DFT results

compound; symmetry; system; functional; remark; result; measured
Mo2WNbSe8; Pmm2; -; GFN1-xTB (tight binding); -; "electronic density of states near the Fermi level (within about 0.4 eV) 0.375 states/eV per atom; Hill shear modulus 25.57 GPa; E_VRH 65.47 GPa; Poisson's ratio νH in the Hill approximation 0.280"; -
Mo2W2Si7Ge; I4mm; -; optB88-vdW; -; electronic density of states near the Fermi level (within about 0.4 eV) 0.156 states/eV per atom; -
δ-SnAu; P6_3/mmc; -; OFR2; -; electronic density of states near the Fermi level (within about 0.4 eV) 0.333 states/eV per atom; -
1T-PdSe2; P-3m1; -; HSE12; -; electronic density of states near the Fermi level (within about 0.4 eV) 0.258 states/eV per atom; -
TiNb2Al9; Fmmm; -; DFT-LDA; -; electronic density of states near the Fermi level (within about 0.4 eV) 0.278 states/eV per atom; -
paramontroseite VO2; Pnma; (001)-plane biaxial strain: -2%; DFT-LDA; -; "electronic density of states near the Fermi level (within about 0.4 eV) 0.495 states/eV per atom; spin polarization near the Fermi level 78.14 %; max. atomic spin moment ms 1.103 μB"; -
Be3Fe; P4/mmm; ε_[110] = -1.6%, uniaxial; rev-vdW-DF2; not the ground state; "electronic density of states near the Fermi level (within about 0.4 eV) 0.526 states/eV per atom; max. atomic spin moment ms 0.947 μB; energy difference ΔE with respect to the unstrained lattice 1.896 meV atom⁻¹; applied uniaxial stress (σ > 0 for tension) -4.684 GPa"; -
SnFe; Cmmm; -; HSE06 hybrid DFT; -; "electronic density of states near the Fermi level (within about 0.4 eV) 0.327 states/eV per atom; spin polarization near the Fermi level 2.21 %; max. atomic spin moment ms 3.012 μB"; SnFe (hexagonal, P6/mmm): ordered moment 1.5 μB (for Fe, neutron diffraction)
Ti5WC3N3; P4mm; -; DFT (PBEsol); -; "electronic density of states near the Fermi level (within about 0.4 eV) 0.313 states/eV per atom; Hill shear modulus 207.4 GPa; E_VRH 506.8 GPa; elastic modulus C11 576.8 GPa; elastic modulus C12 222.1 GPa; elastic modulus C13 128.2 GPa"; -
Al3Ru6TaZr2; Cmmm; lattice parameters set to Zr2TaRu6In3 values; mBEEF; -; electronic density of states near the Fermi level (within about 0.4 eV) 0.435 states/eV per atom; -
Sn2SiGe2; R3m; -; r2SCAN meta-GGA; -; "electronic density of states near the Fermi level (within about 0.4 eV) 0.046 states/eV per atom; highest Gamma-point phonon wavenumber of the calculated cell 381.1 cm-1; excess enthalpy over a mechanical mixture of R3m Sn2Si3 and R3m Sn2Ge3 1.461 meV atom⁻¹"; -
HfTiCrN3; Imm2; -; DFT (PBEsol); -; "electronic density of states near the Fermi level (within about 0.4 eV) 0.379 states/eV per atom; spin polarization near the Fermi level -12.98 %; max. atomic spin moment ms 2.023 μB"; -
Ga6CuCdCa2; C222; -; PBEsol+D3(BJ); -; "electronic density of states near the Fermi level (within about 0.4 eV) 0.263 states/eV per atom; excess enthalpy over a mechanical mixture of I-4m2 CaCdGa3 and I-4m2 CaCuGa3 -8.349 meV atom⁻¹"; -
PtLaSi; Fdd2; -; optB88-vdW; -; electronic density of states near the Fermi level (within about 0.4 eV) 0.681 states/eV per atom; -
Y4Hf3ZrAs4; C2/m; -; HSE06 hybrid DFT; -; electronic density of states near the Fermi level (within about 0.4 eV) 0.708 states/eV per atom; -
As4Se3O4; Amm2; -; WC; -; electronic density of states near the Fermi level (within about 0.4 eV) 0.092 states/eV per atom; -
V2CP2; C2/m; -; r2SCAN+D3(BJ); -; "electronic density of states near the Fermi level (within about 0.4 eV) 0.398 states/eV per atom; highest Gamma-point phonon wavenumber of the calculated cell 683.6 cm-1"; -
Y5B; C2/m; -; HSE06 hybrid DFT; doubtful: it relaxed to a cell whose proportions differ from the given one's by over 8%; electronic density of states near the Fermi level (within about 0.4 eV) 1.115 states/eV per atom; -
Al7Pd5; I4mm; -; r2SCAN meta-GGA; -; electronic density of states near the Fermi level (within about 0.4 eV) 0.310 states/eV per atom; -
LaInSc2Te2; P4mm; -; DFT (PBEsol); -; "electronic density of states near the Fermi level (within about 0.4 eV) 0.951 states/eV per atom; highest Gamma-point phonon wavenumber of the calculated cell 261.6 cm-1"; -
Rh9V2Hf; P-3m1; -; vdW-DF; -; electronic density of states near the Fermi level (within about 0.4 eV) 0.750 states/eV per atom; -
Sr4Ir2Pt2CN3; Fmmm; -; r2SCAN meta-GGA; -; "electronic density of states near the Fermi level (within about 0.4 eV) 0.288 states/eV per atom; highest Gamma-point phonon wavenumber of the calculated cell 963.5 cm-1"; -
Pd2TiZr3; Amm2; -; DFT-LDA; -; electronic density of states near the Fermi level (within about 0.4 eV) 0.789 states/eV per atom; -
NbSe2; C2/m; -; r2SCAN+D3(BJ); -; "electronic density of states near the Fermi level (within about 0.4 eV) 0.532 states/eV per atom; highest Gamma-point phonon wavenumber of the calculated cell 311.8 cm-1"; -